Computed values

DFT-HSE06 gives Ta4VW (Pmmm) (SL with (m, n) = (2, 2)) an electronic DOS in a window of about ±0.4 eV centered on the Fermi energy of 0.961 states/eV per atom.